Compound  Symmetry  Theory  Result  experimental value
Cs2NaGaF6  R-3m  DFT (r2SCAN)  density ρ 4.65 g/cm3; decomposition energy (negative if stable) -33 meV per atom; E_coh 4.13 eV atom⁻¹  -
LiSn4Se8  F-43m  DFT (r2SCAN)  density ρ 5.42 g/cm3; decomposition energy (negative if stable) 13 meV per atom; E_coh 3.22 eV atom⁻¹; electronic density of states at the Fermi level N(EF) 0.21 per eV per atom  -
orthorhombic AlY2Te  Cmcm, #63  r2SCAN+rVV10  density ρ 5.11 g/cm3; decomposition energy (negative if stable) -18 meV per atom; E_coh 4.81 eV atom⁻¹; electronic density of states at the Fermi level N(EF) 0.60 per eV per atom  -
CuSbS  Pnma  r2SCAN+rVV10  density ρ 5.44 g/cm3; decomposition energy (negative if stable) 49 meV per atom; E_coh 3.53 eV atom⁻¹  -
gamma-In2Se3  P61  r2SCAN+rVV10  density ρ 5.36 g/cm3; decomposition energy (negative if stable) -20 meV per atom; E_coh 3.35 eV atom⁻¹  In2Se3 (phase not stated): cohesive energy 3.05 eV per atom (heats of formation); In2Se3 (α): density 5.77 g/cm³ (X-ray density)
hexagonal vanadium diboride  -  DFT (r2SCAN)  density ρ 5.18 g/cm3; decomposition energy (negative if stable) -61 meV per atom; E_coh 6.46 eV atom⁻¹; electronic density of states at the Fermi level N(EF) 0.39 per eV per atom  density 5.1 g/cm³ (hexagonal, X-ray), cohesive energy 438.2 kcal/mol, or 6.334 eV per atom (derived from formation enthalpy at 298 K)
orthorhombic Ni4LiSi  Cmmm, #65  DFT (r2SCAN)  density ρ 7.26 g/cm3; decomposition energy (negative if stable) 47 meV per atom; E_coh 4.40 eV atom⁻¹; electronic density of states at the Fermi level N(EF) 0.51 per eV per atom  -
SrCrTeO6  P312  DFT (r2SCAN)  density ρ 4.93 g/cm3; decomposition energy (negative if stable) 13 meV per atom; E_coh 4.79 eV atom⁻¹  -
monoclinic Ti3Se4  C2/m, #12  DFT (r2SCAN)  density ρ 5.41 g/cm3; decomposition energy (negative if stable) 11 meV per atom; E_coh 4.81 eV atom⁻¹; electronic density of states at the Fermi level N(EF) 0.41 per eV per atom  -
orthorhombic CoMnP  Pnma, #62  DFT (r2SCAN)  density ρ 7.10 g/cm3; decomposition energy (negative if stable) -103 meV per atom; E_coh 4.42 eV atom⁻¹; electronic density of states at the Fermi level N(EF) 0.29 per eV per atom  -
rhombohedral Li3H2  R-3m, #166  r2SCAN+rVV10  density ρ 0.74 g/cm3; decomposition energy (negative if stable) 40 meV per atom; E_coh 2.25 eV atom⁻¹; electronic density of states at the Fermi level N(EF) 0.09 per eV per atom  -
tetragonal scheelite bismuth orthovanadate  -  r2SCAN+rVV10  density ρ 7.13 g/cm3; decomposition energy (negative if stable) -72 meV per atom; E_coh 5.32 eV atom⁻¹  BiVO4 (pucherite, Pbcn): density 6.57 g/cm³ (calculated from X-ray cell)